We ran PET-OMat-S (machine-learned potential) on orthorhombic Ba2PdS in Imma, #74 and found that its enthalpy of formation is -1.21 eV/atom.

When orthorhombic Sc3RhGaAl2SnGe in Ima2, #46 is calculated with HSE06 (remark: doubtful: it includes the strain energy of another functional's geometry), the enthalpy of formation is -0.88 eV/atom.

When triclinic Zr10MnW in P-1, #2 is calculated with PBEsol, the enthalpy of formation is 0.03 eV/atom.

We ran PET-OMat-S (machine-learned potential) on monoclinic Ni7Li3 in C2/m, #12 and found that its enthalpy of formation is 0.02 eV/atom.

We ran PBEsol on monoclinic SnZn5S3TeSe2 in Cm, #8 and found that its enthalpy of formation is -0.51 eV/atom.

We ran PBEsol on orthorhombic Bi2SO6 in Cmce, #64 and found that its enthalpy of formation is -1.03 eV/atom.

When cubic Ti5Ir3 in Im-3m, #229 is calculated with PBEsol, the enthalpy of formation is -0.74 eV/atom.

When cubic YMgAl4 in F-43m, #216 is calculated with HSE06, the enthalpy of formation is -0.28 eV/atom.

When CdSiP2 in I-42d is calculated with HSE06 (remark: doubtful: it includes the strain energy of another functional's geometry), the enthalpy of formation is -0.26 eV/atom. In experiments on it, the formation enthalpy is -108.8 kJ/mol, or -0.2819 eV/atom.

When ZnSnN2 in R3m (started as R3m) is calculated with rVV10 (remark: doubtful: it includes the strain energy of another functional's geometry), the enthalpy of formation is 0.10 eV/atom.

We ran r2SCAN on tetragonal Ta3Au5 in P4/mmm, #123 and found that its enthalpy of formation is 0.03 eV/atom.

We ran PBEsol on trigonal Zn3Se2Te in P31m, #157 and found that its enthalpy of formation is -0.56 eV/atom.

When SrTiN2O8 in C2/c is calculated with SevenNet-0+D3(BJ) (machine-learned potential), the enthalpy of formation is -1.37 eV/atom.

When Pb3ZnSe4 in R-3m is calculated with PBEsol, the enthalpy of formation is -0.47 eV/atom.

We ran SevenNet-l3i5 (machine-learned potential) on tetragonal Au2MgZn in P4/mmm, #123 and found that its enthalpy of formation is -0.42 eV/atom.

We ran HSE06 on cubic HgIn2O4 in Fd-3m, #227 and found that its enthalpy of formation is -1.27 eV/atom.